Simulation summary

| Formula | Case | Method | Remark | Energy (enthalpy) relative to Ab Bc stacking [meV per unit cell] | vdW gap d_vdW (atomic plane to atomic plane) [Å] |
|---|---|---|---|---|---|
| parallel bilayer of BN in Ab Ab stacking | under a vertical pressure of 4 GPa, sites lettered from the bottom, anions in capitals | DFT-LDA | not checked against measurements | 66.78 | 3.246 |